We ran HSE06 hybrid DFT on Sc at the Zr position paired with Ca at the Zr position (ScZr–CaZr) in monoclinic zirconium(IV) oxide (remark: the host may rearrange around Ca_Zr–Sc_Zr(0)) and found that its net spin moment (charge 0) is 1 μB. We ran HSE06 hybrid DFT on Fe on Ga's site next to Mg on Ga's site in wurtzite GaN (space group P63mc) and found that its net spin moment (charge 0) is 4 μB and its net spin moment (charge -1) is 5 μB. We ran HSE06 hybrid DFT on Y at the Hf position paired with La at the Hf position (YHf–LaHf) in monoclinic hafnium(IV) oxide (remark: the host may rearrange around La_Hf–Y_Hf(+1); a lower state of La_Hf–Y_Hf(+1) may be missing) and found that its net spin moment (charge +1) is 1 μB. When Ga at the Al position paired with Ca at the Al position (GaAl–CaAl) in α-aluminum(III) oxide is calculated with HSE06 hybrid DFT (remark: some electrons of Ca_Al–Ga_Al(-3) may be the host's own), the net spin moment (charge -3) is 0 μB. When W at the In position paired with C at the O position (WIn–CO) in bixbyite diindium trioxide (space group Ia-3, No. 206) is calculated with HSE06 hybrid DFT (remark: C_O–W_In(+6) has rearranged away from the named sites; the host may rearrange around C_O–W_In(+6); C_O–W_In(+6) may not be converged; a level of C_O–W_In may be missing), the net spin moment (charge +6) is 1 μB. We ran HSE06 hybrid DFT on C on N's site next to Ge on Si's site in β-Si3N4 (space group P63/m) and found that its net spin moment (charge +1) is 0 μB, its net spin moment (charge 0) is 1 μB and its net spin moment (charge -1) is 0 μB. When S on C's site next to a vacancy of C in 4H-SiC (space group P63mc) is calculated with HSE06 hybrid DFT, the net spin moment (charge +3) is 1 μB, the net spin moment (charge +2) is 0 μB, the net spin moment (charge +1) is 1 μB and the net spin moment (charge 0) is 0 μB. When W at the In position paired with a Ga-on-Zn antisite (WIn–GaZn) in monoclinic InGaZnO4 (indium gallium zinc oxide) (space group P2/m, No. 10) (chemically ordered alloy) is calculated with HSE06 hybrid DFT (remark: Ga_Zn–W_In(+4) may not be converged), the net spin moment (charge +4) is 0 μB.